crystal & case & functional & remark & result \\
\hline
MoCl$_5$* + AlH$_2$* → MoCl$_4$* + AlH$_2$Cl* on Mo(110) & - & r²SCAN+rVV10//rev-vdW-DF2 & this method puts whole depositions too far uphill & reaction energy with each species adsorbed separately -1.12 eV \\
BSG dielectric containing four boron atoms per 15 silicon atoms (represented by Si$_{30}$B$_8$O$_{72}$) & reaction B-O + HF → B-F + H-O of one molecule with one B-O bond, at one 1.37 Å bond picked for a low transition state, with the attacked B bonded to 3 O, and the leaving O to 1 B and 1 Si at an angle of 124° to the bond & r²SCAN+rVV10 & this method missed its lab check on reaction energies; the glass is a bond-switching model & ΔE$_{rxn}$ (vs. free molecule + empty glass, negative = favourable) -0.79 eV \\
amorphous SiO$_2$ functionalized with Si-CH$_3$ at 4.1 groups per nm² & etch step (*O)2Si(CH3)2 + HF(g) + NH3(g) → (*O)2SiF(CH3) + CH4(g) + NH3(g) (HF replacing CH3, with NH3 as the proton's relay), at the Si that starts bonded to O at 1.64, O at 1.65, C at 1.84 and C at 1.85 Å, whose 1.84 Å bond breaks, 1.45 nm² cell & RPBE//r²SCAN+rVV10 & not checked against measurements; may include the release of crowding strain; one patch of a glass that a learned potential made; one site of one small amorphous model & ΔE (separated reactants → separated products) -2.36 eV; energy of the adsorbed products relative to the separated reactants -2.24 eV \\
the reaction CH3N(CH3)CHO* → CH3N(CH)CH3* + O* on Cu(111) & - & optB88-vdW//rev-vdW-DF2 & not checked against measurements & reaction energy with each species adsorbed separately 1.39 eV \\
SiHF$_2$(ads) → SiF$_2$(ads) + H(ads) on the Rh(211) surface & - & RPBE//rev-vdW-DF2 & not checked against measurements & reaction energy with each species adsorbed separately -1.05 eV \\
bare Ru(0001) & reaction Hf(MeCp)2Me(OMe) → C14H19HfO* + H* (by C-H scission; Hf(MeCp)2Me(OMe) = methoxo(methyl)bis(methylcyclopentadienyl)hafnium) at a full inhibitor layer of acetic acid (bound by AcOH → C2H3O2* + ½ H2; 7.6 per nm²), less one molecule per cell,, 1.57 nm² cell & r²SCAN+rVV10 & not checked against measurements; a product has no bond to the surface, and might desorb & reaction energy with the products still adsorbed, referenced to the separated reactants 0.40 eV \\
otherwise clean GaAs(111)A-2×2 & reaction CH3* + H* → CH4(g) (recombinative desorption) at two bonded surface atoms (Ga-CH3 and As-H), 1.66 nm² cell & rev-vdW-DF2//r²SCAN+rVV10 & not checked against measurements & ΔE$_{rxn}$ (separated products) -0.63 eV; ΔE(ads. products), pre-desorption reaction energy -0.74 eV; energy needed to release the adsorbed product into the gas phase 0.11 eV \\
surface reaction Hf(NH)Br_ads → Hf(NH)_ads + Br_ads on HfN(100), Hf/N termination & - & r²SCAN+rVV10//rev-vdW-DF2 & this method puts whole depositions too far uphill; the program warned about an electronic state & reaction energy with each species adsorbed separately 0.85 eV \\